Relaxed structures from a DFT study of interstitial Li at the Ga core of the perfect 60° dislocation in GaAs (F-43m)

They can include metastable forms and reference structures, such as a clean host or a free molecule. Learned potentials proposed many of the starting structures, and made any amorphous part.

The defect in the dipole's cell (As288Ga288Li, net moment 1 μB), relaxed in r2SCAN:
577
Lattice="18.9511 -19.7375 -0.8986 22.6495 19.7375 0.508 0 0 16.0337" pbc="T T T"
As 24.828 -0.431 -0.23
As 23.015 -3.705 0.011
Ga 18.333 -2.878 -0.002
Ga 25.322 -2.868 0.017
Ga 23.178 -6.168 0.14
As 16.098 -3.753 0.085
As 20.643 -16.856 0.205
Ga 23.024 -16.023 0.203
As 23.187 -13.556 0.234
Ga 25.552 -12.764 0.25
As 25.604 -10.272 0.229
Ga 20.925 -9.45 0.221
As 20.872 -6.989 0.162
As 27.956 -6.917 0.204
Ga 16.265 -6.194 0.223
As 30.342 -3.433 0.187
Ga 16.121 -16.033 0.267
As 16.273 -13.579 0.327
Ga 18.577 -12.739 0.265
As 18.621 -10.283 0.266
Ga 27.95 -9.438 0.268
Ga 30.297 -5.989 0.269
Ga 14.066 -9.48 0.387
As 14.009 -7.058 0.391
Ga 11.643 -3.019 0.416
As 11.137 -0.644 0.385
As 11.782 -10.289 0.514
Ga 32.89 -2.736 0.484
Ga 9.472 -6.371 0.623
As 40.424 -0.432 0.644
As 7.16 -7.052 0.729
As 9.469 -3.988 0.745
As 33.539 -0.324 0.715
Ga 35.937 0.446 0.68
As 36.46 2.872 0.839
Ga 5.171 -2.853 0.876
Ga 1.198 0.447 1.038
Ga 32.132 3.969 1.023
Ga 34.44 7.043 0.965
As 5.714 -0.438 1.071
Ga 8.138 0.332 1.067
As 8.823 2.745 1.137
As 32.127 6.358 1.07
As 29.891 3.125 1.198
As 11.313 6.004 1.249
Ga 29.813 10.277 1.171
Ga 11.355 3.451 1.264
Ga 13.648 6.925 1.325
Ga 27.566 7.068 1.284
As 13.654 9.449 1.271
As 27.521 9.492 1.28
Ga 15.999 10.273 1.343
As 16.061 12.762 1.343
Ga 25.328 13.597 1.343
Ga 25.455 3.744 1.442
As 18.401 6.152 1.409
As 25.313 6.189 1.369
Ga 20.707 6.983 1.41
As 20.666 9.444 1.378
Ga 22.97 10.282 1.358
As 23.026 12.739 1.381
Ga 18.423 13.559 1.39
As 18.623 16.024 1.446
As 25.503 16.047 1.419
As 14.442 -0.544 1.543
As 16.248 2.835 1.464
As 23.217 2.862 1.519
Ga 18.55 3.687 1.496
Ga 20.998 16.868 1.459
Ga 16.67 0.386 1.667
Ga 23.635 0.424 1.745
As 21.374 -0.437 1.753
As 28.281 -0.354 1.784
As 19.518 -3.714 2.023
Ga 21.793 -2.878 1.986
As 26.603 -3.654 2.063
Ga 14.929 -2.93 2.071
Ga 28.948 -2.769 2.118
Ga 30.287 0.896 2.051
Ga 19.538 -16.019 2.22
Ga 22.038 -12.732 2.239
As 22.091 -10.266 2.227
Ga 24.421 -9.451 2.223
As 17.418 -7.012 2.227
As 24.386 -6.975 2.159
Ga 19.696 -6.169 2.158
Ga 26.712 -6.134 2.184
As 17.203 -16.879 2.256
As 19.709 -13.561 2.261
Ga 15.177 -12.729 2.347
As 29.115 -10.316 2.291
Ga 17.48 -9.458 2.276
As 31.474 -6.886 2.302
As 15.196 -10.294 2.376
Ga 12.867 -6.266 2.413
Ga 33.854 -6.126 2.444
As 12.747 -3.853 2.4
Ga 10.635 -9.523 2.543
As 34.021 -3.645 2.492
As 10.611 -7.124 2.6
Ga 36.459 -2.863 2.56
As 36.999 -0.435 2.666
Ga 39.373 0.424 2.666
Ga 32.589 0.729 2.75
Ga 6.072 -6.204 2.755
Ga 8.46 -3.093 2.791
As 6.157 -3.773 2.855
Ga 35.455 3.79 2.866
As 35.536 6.212 2.947
As 2.275 -0.41 3.035
As 33.165 3.085 2.996
As 9.049 -0.726 3.094
Ga 4.652 0.44 3.07
As 5.205 2.867 3.104
Ga 7.652 3.622 3.135
Ga 30.993 7.11 3.105
As 7.758 6.114 3.16
Ga 10.136 6.891 3.232
As 30.961 9.513 3.154
As 12.665 2.706 3.307
Ga 28.795 3.859 3.285
As 28.725 6.281 3.268
Ga 12.484 10.32 3.255
Ga 26.386 10.32 3.286
As 26.42 12.753 3.33
Ga 13.144 0.235 3.425
Ga 14.984 3.637 3.423
As 14.875 6.124 3.353
As 21.878 6.161 3.418
Ga 17.203 6.967 3.398
Ga 24.157 7.008 3.374
As 17.176 9.444 3.358
As 24.109 9.458 3.354
Ga 19.505 10.264 3.38
As 19.57 12.73 3.392
Ga 21.899 13.567 3.393
Ga 24.434 16.895 3.437
As 19.763 2.859 3.524
As 26.605 2.912 3.454
Ga 22.038 3.705 3.503
As 22.099 16.025 3.453
As 17.894 -0.446 3.717
Ga 20.152 0.412 3.71
As 24.845 -0.426 3.795
Ga 27.077 0.501 3.762
As 23.013 -3.706 4.018
Ga 18.331 -2.88 4.004
Ga 25.318 -2.865 4.023
Ga 23.177 -6.169 4.147
As 16.096 -3.755 4.093
As 20.649 -16.855 4.215
Ga 23.027 -16.022 4.213
As 23.189 -13.556 4.243
As 25.605 -10.273 4.237
Ga 20.925 -9.451 4.229
As 20.871 -6.99 4.17
As 27.955 -6.918 4.212
Ga 16.263 -6.195 4.231
As 30.334 -3.433 4.192
Ga 16.124 -16.034 4.275
As 16.275 -13.58 4.335
Ga 25.552 -12.764 4.258
Ga 18.578 -12.739 4.273
As 18.621 -10.284 4.274
Ga 27.95 -9.438 4.276
Ga 30.296 -5.987 4.274
Ga 14.063 -9.483 4.395
As 14.008 -7.06 4.399
Ga 11.643 -3.017 4.425
As 11.137 -0.642 4.394
As 11.779 -10.295 4.523
Ga 32.88 -2.748 4.485
Ga 9.472 -6.367 4.631
As 7.159 -7.044 4.735
As 40.452 -0.438 4.656
As 33.541 -0.337 4.684
Ga 35.948 0.444 4.679
As 9.469 -3.985 4.753
As 36.461 2.871 4.847
Ga 5.169 -2.853 4.884
Ga 1.214 0.446 5.048
Ga 32.108 3.943 5.043
Ga 34.433 7.034 4.976
As 5.707 -0.437 5.08
Ga 8.133 0.331 5.075
As 8.821 2.745 5.146
As 32.121 6.339 5.083
Ga 29.809 10.286 5.176
As 29.915 3.009 5.284
Ga 11.354 3.45 5.272
As 11.312 6.003 5.257
Ga 13.648 6.924 5.334
Ga 27.551 7.096 5.258
As 13.654 9.446 5.28
As 27.513 9.512 5.27
Ga 25.447 3.74 5.448
As 18.402 6.154 5.417
As 25.31 6.188 5.372
Ga 20.708 6.984 5.417
As 20.666 9.446 5.386
Ga 16 10.269 5.353
Ga 22.97 10.285 5.364
As 23.024 12.742 5.389
As 16.064 12.755 5.353
Ga 18.425 13.554 5.4
Ga 25.328 13.595 5.352
As 25.501 16.047 5.428
As 16.249 2.836 5.471
As 23.207 2.864 5.523
Ga 18.551 3.688 5.502
As 18.63 16.017 5.455
Ga 21.004 16.865 5.468
As 14.444 -0.543 5.551
Ga 16.673 0.387 5.675
Ga 23.602 0.424 5.736
As 21.351 -0.441 5.753
As 28.315 -0.347 5.819
As 19.512 -3.717 6.03
Ga 21.785 -2.881 5.989
As 26.597 -3.657 6.067
Ga 14.93 -2.928 6.08
Ga 28.938 -2.759 6.12
Ga 19.54 -16.02 6.228
Ga 22.038 -12.733 6.248
As 22.09 -10.268 6.236
Ga 24.419 -9.454 6.231
As 17.416 -7.013 6.235
As 24.383 -6.978 6.167
Ga 19.693 -6.171 6.165
Ga 26.707 -6.135 6.19
As 17.206 -16.879 6.264
As 19.709 -13.562 6.27
As 29.116 -10.317 6.299
Ga 17.48 -9.459 6.283
As 31.474 -6.886 6.307
Ga 15.179 -12.728 6.354
As 15.196 -10.294 6.384
Ga 12.869 -6.263 6.421
As 12.748 -3.851 6.408
Ga 10.636 -9.518 6.549
Ga 33.855 -6.129 6.451
As 34.028 -3.648 6.49
Ga 30.281 0.853 6.502
As 10.612 -7.12 6.607
Ga 36.467 -2.864 6.564
As 37.022 -0.44 6.66
Ga 39.386 0.422 6.666
Ga 32.702 0.703 6.748
Ga 6.071 -6.204 6.765
Ga 8.459 -3.093 6.8
As 6.157 -3.773 6.863
Ga 35.464 3.79 6.877
As 33.176 3.085 7.008
As 35.539 6.212 6.956
As 9.048 -0.726 7.102
As 2.273 -0.41 7.053
Ga 4.651 0.439 7.084
As 5.205 2.866 7.114
Ga 7.653 3.621 7.145
Ga 30.981 7.125 7.1
Ga 28.762 3.964 7.21
As 7.758 6.114 7.169
Ga 10.137 6.89 7.24
As 30.961 9.526 7.157
As 12.665 2.706 7.315
As 28.691 6.36 7.251
Ga 12.484 10.32 7.263
Ga 26.389 10.312 7.296
As 26.422 12.748 7.34
Ga 13.145 0.235 7.434
As 26.61 2.914 7.448
Ga 14.985 3.637 7.432
As 14.875 6.124 7.362
As 21.88 6.162 7.427
Ga 17.203 6.966 7.408
Ga 24.159 7.011 7.377
As 17.177 9.444 7.369
As 24.109 9.46 7.361
Ga 19.506 10.265 7.39
As 19.57 12.73 7.404
Ga 21.899 13.567 7.403
Ga 24.433 16.895 7.448
As 19.761 2.86 7.533
Ga 22.034 3.705 7.51
As 22.098 16.025 7.467
As 17.895 -0.445 7.728
Ga 20.154 0.413 7.722
Ga 26.984 0.47 7.699
As 24.77 -0.438 7.79
As 22.998 -3.715 8.024
Ga 18.332 -2.879 8.014
Ga 25.296 -2.869 8.014
As 16.097 -3.753 8.102
As 20.646 -16.857 8.226
Ga 23.026 -16.024 8.223
As 25.604 -10.274 8.245
Ga 20.922 -9.454 8.238
As 20.866 -6.994 8.178
As 27.955 -6.918 8.216
Ga 16.265 -6.193 8.24
Ga 23.171 -6.176 8.154
As 30.347 -3.427 8.181
Ga 16.127 -16.033 8.284
As 16.275 -13.58 8.343
As 23.188 -13.557 8.252
Ga 25.552 -12.765 8.267
Ga 18.578 -12.74 8.282
As 18.619 -10.285 8.283
Ga 27.95 -9.439 8.283
Ga 30.296 -5.983 8.276
Ga 14.067 -9.477 8.403
As 14.01 -7.056 8.407
Ga 11.643 -3.017 8.433
As 11.137 -0.642 8.401
As 11.783 -10.282 8.53
Ga 32.922 -2.732 8.488
Ga 9.472 -6.368 8.639
As 7.159 -7.045 8.745
As 40.43 -0.432 8.679
As 33.641 -0.344 8.702
Ga 36.001 0.433 8.683
As 9.469 -3.985 8.762
Ga 5.17 -2.854 8.893
As 36.472 2.865 8.853
Ga 32.114 3.995 9.032
Ga 34.44 7.051 8.978
As 5.711 -0.438 9.089
Ga 8.136 0.332 9.084
Ga 1.201 0.445 9.065
As 32.124 6.38 9.08
As 8.822 2.745 9.154
As 29.848 3.23 9.228
Ga 29.81 10.285 9.186
Ga 30.304 0.864 9.28
Ga 11.356 3.45 9.281
As 11.313 6.003 9.266
Ga 13.649 6.924 9.343
Ga 27.551 7.093 9.284
As 13.655 9.447 9.288
As 27.515 9.51 9.29
Ga 25.442 3.746 9.428
As 18.402 6.153 9.426
As 25.307 6.192 9.38
Ga 20.708 6.984 9.425
As 20.667 9.445 9.395
Ga 16.001 10.271 9.364
Ga 22.971 10.283 9.373
As 23.026 12.74 9.398
As 16.063 12.76 9.365
Ga 18.424 13.558 9.411
Ga 25.329 13.594 9.36
As 25.502 16.046 9.436
As 16.249 2.836 9.48
As 23.206 2.865 9.532
Ga 18.551 3.687 9.512
As 18.623 16.023 9.47
Ga 20.998 16.868 9.481
As 14.443 -0.543 9.56
Ga 16.671 0.387 9.685
As 21.351 -0.44 9.773
As 28.242 -0.341 9.771
Ga 23.602 0.427 9.762
As 19.514 -3.718 10.041
Ga 21.787 -2.88 10.001
As 26.563 -3.667 10.068
Ga 14.93 -2.929 10.088
Ga 28.88 -2.782 10.051
Ga 19.538 -16.02 10.239
As 22.088 -10.269 10.244
Ga 24.418 -9.456 10.239
As 17.416 -7.016 10.244
As 24.38 -6.981 10.175
Ga 19.693 -6.173 10.175
Ga 26.704 -6.144 10.192
As 17.203 -16.88 10.276
As 19.707 -13.562 10.279
Ga 22.037 -12.734 10.257
As 29.115 -10.316 10.307
Ga 17.477 -9.463 10.292
As 31.478 -6.883 10.308
Ga 15.168 -12.738 10.36
As 15.192 -10.301 10.391
Ga 12.868 -6.263 10.429
As 12.748 -3.851 10.417
Ga 33.858 -6.121 10.466
As 34.019 -3.638 10.516
Ga 10.636 -9.518 10.558
As 10.611 -7.12 10.616
Ga 36.457 -2.861 10.582
Ga 32.445 0.716 10.581
As 36.984 -0.433 10.709
Ga 39.364 0.423 10.702
Ga 6.072 -6.204 10.774
Ga 8.46 -3.093 10.808
As 6.158 -3.773 10.872
Ga 35.424 3.767 10.865
As 33.128 3.044 10.982
As 35.525 6.196 10.956
As 9.05 -0.726 11.11
As 2.275 -0.413 11.061
Ga 4.653 0.438 11.092
As 5.205 2.866 11.123
Ga 30.986 7.121 11.115
Ga 7.653 3.621 11.153
As 7.758 6.114 11.177
Ga 10.137 6.89 11.249
As 30.961 9.523 11.169
As 12.666 2.706 11.324
Ga 28.738 3.929 11.261
As 28.702 6.336 11.279
Ga 12.485 10.318 11.271
Ga 26.387 10.319 11.308
Ga 13.145 0.235 11.443
Ga 14.986 3.637 11.441
As 14.876 6.124 11.371
As 21.878 6.163 11.437
Ga 17.205 6.966 11.417
Ga 24.157 7.009 11.388
As 17.178 9.444 11.377
As 24.11 9.459 11.371
Ga 19.508 10.264 11.399
As 19.572 12.729 11.412
As 26.421 12.752 11.35
Ga 21.901 13.565 11.412
As 19.762 2.859 11.543
As 26.578 2.934 11.458
Ga 22.035 3.708 11.519
As 22.099 16.024 11.474
Ga 24.434 16.892 11.457
Li 30.159 -0.672 11.663
As 17.892 -0.446 11.739
Ga 20.149 0.412 11.735
Ga 27.036 0.528 11.726
As 24.823 -0.424 11.805
As 23.01 -3.706 12.036
Ga 18.332 -2.88 12.023
Ga 25.311 -2.859 12.041
As 16.097 -3.755 12.111
As 20.647 -16.856 12.234
Ga 23.027 -16.023 12.231
Ga 20.923 -9.452 12.246
As 20.871 -6.991 12.187
As 27.947 -6.918 12.226
Ga 16.264 -6.195 12.248
Ga 23.177 -6.17 12.164
As 30.321 -3.421 12.187
Ga 16.112 -16.035 12.286
As 23.188 -13.556 12.26
Ga 25.552 -12.765 12.276
Ga 18.574 -12.74 12.289
As 18.619 -10.285 12.291
As 25.604 -10.273 12.254
Ga 27.95 -9.442 12.293
Ga 30.293 -6.018 12.281
As 16.268 -13.581 12.35
Ga 14.065 -9.482 12.411
As 14.009 -7.059 12.415
Ga 11.644 -3.017 12.442
As 11.138 -0.642 12.411
As 11.782 -10.291 12.537
Ga 32.893 -2.719 12.509
Ga 9.473 -6.367 12.648
As 40.441 -0.438 12.688
As 33.375 -0.267 12.663
Ga 35.857 0.46 12.686
As 7.16 -7.045 12.754
As 9.47 -3.985 12.771
Ga 5.17 -2.855 12.902
As 36.441 2.873 12.854
Ga 32.133 3.959 13.031
Ga 34.44 7.04 12.984
As 5.712 -0.439 13.098
Ga 8.136 0.331 13.092
Ga 1.208 0.446 13.072
As 32.128 6.351 13.087
As 8.822 2.745 13.163
As 29.89 3.137 13.233
Ga 29.812 10.285 13.197
Ga 11.355 3.45 13.29
As 11.313 6.003 13.274
Ga 27.55 7.101 13.293
As 13.655 9.447 13.297
As 27.515 9.515 13.3
As 18.403 6.153 13.436
As 25.308 6.195 13.393
Ga 13.648 6.923 13.351
Ga 20.709 6.983 13.437
As 20.668 9.444 13.405
Ga 16.001 10.27 13.372
Ga 22.972 10.282 13.383
As 23.026 12.739 13.407
As 16.065 12.758 13.373
Ga 18.427 13.556 13.419
Ga 25.33 13.591 13.373
As 25.503 16.043 13.447
As 16.251 2.836 13.49
As 23.201 2.865 13.543
Ga 18.553 3.687 13.522
Ga 25.433 3.749 13.459
As 18.626 16.019 13.478
Ga 21.001 16.864 13.488
As 14.444 -0.543 13.57
Ga 16.672 0.387 13.696
As 21.36 -0.439 13.779
As 28.302 -0.343 13.796
Ga 23.613 0.427 13.762
As 19.516 -3.716 14.049
Ga 21.79 -2.879 14.012
As 26.602 -3.65 14.085
Ga 14.93 -2.929 14.097
Ga 19.532 -16.02 14.243
Ga 24.421 -9.451 14.248
As 24.387 -6.973 14.184
Ga 19.695 -6.17 14.183
Ga 26.713 -6.132 14.211
Ga 28.949 -2.779 14.156
As 17.192 -16.88 14.278
As 19.705 -13.561 14.286
Ga 22.036 -12.732 14.264
As 22.09 -10.266 14.253
As 29.115 -10.316 14.317
Ga 17.48 -9.458 14.301
As 17.418 -7.013 14.252
As 31.473 -6.878 14.326
Ga 30.242 0.987 14.265
Ga 15.178 -12.727 14.371
As 15.196 -10.293 14.401
Ga 12.868 -6.265 14.438
As 12.748 -3.852 14.425
Ga 33.855 -6.116 14.465
As 34.018 -3.629 14.516
Ga 10.638 -9.521 14.566
As 10.612 -7.122 14.624
Ga 36.455 -2.856 14.582
As 36.945 -0.422 14.674
Ga 39.342 0.426 14.681
Ga 6.072 -6.206 14.784
Ga 8.46 -3.094 14.817
Ga 32.581 0.742 14.818
As 6.158 -3.775 14.881
Ga 35.463 3.794 14.889
As 33.173 3.096 15.012
As 35.536 6.215 14.97
As 9.049 -0.727 15.119
As 2.279 -0.412 15.069
Ga 4.655 0.439 15.1
As 5.206 2.867 15.131
Ga 30.998 7.115 15.12
Ga 7.654 3.622 15.162
Ga 28.756 3.944 15.248
As 7.759 6.114 15.186
As 30.964 9.517 15.175
As 12.665 2.705 15.332
As 28.709 6.342 15.281
Ga 10.137 6.89 15.257
Ga 12.484 10.321 15.278
Ga 26.391 10.309 15.325
Ga 14.985 3.637 15.449
As 14.875 6.124 15.379
As 21.881 6.161 15.448
Ga 17.203 6.966 15.425
Ga 24.159 7.009 15.402
As 17.177 9.443 15.385
As 24.11 9.458 15.382
Ga 19.506 10.263 15.407
As 19.571 12.729 15.421
As 26.423 12.745 15.362
Ga 21.9 13.565 15.42
Ga 13.143 0.234 15.451
As 26.6 2.927 15.467
Ga 22.038 3.705 15.535
As 22.1 16.023 15.482
Ga 24.434 16.894 15.464
As 19.764 2.859 15.554
As 17.899 -0.444 15.748
Ga 20.159 0.413 15.744
Ga 27.043 0.516 15.776
